Computed values

[r2SCAN] ferroelectric LN (R3c), Rh replacing Nb (remark: the spin is unsure): on-site magnetic moment of Rh in the +1 charge state, integrated over the PAW sphere = 1.37 μB, on-site magnetic moment of Rh in the 0 charge state, integrated over the PAW sphere = 1.08 μB, on-site magnetic moment of Rh in the -1 charge state, integrated over the PAW sphere = 0.64 μB